amorphous InGaZnO₄, Zn atom (bonded to 4 O; 3.81 Å from the defect) at an O vacancy (charge 0; the missing O was bonded to 1 In, 1 Ga and 1 Zn; nearest metals In at 1.6 Å, Ga at 1.7 Å, Zn at 2.2 Å, Zn at 3.0 Å and Ga at 3.6 Å) by r2SCAN (remark: such values missed their lab check; a learned potential made the glass) => zinc-67 quadrupolar coupling C_Q 19.3 MHz, asymmetry parameter η of the electric field gradient tensor 0.75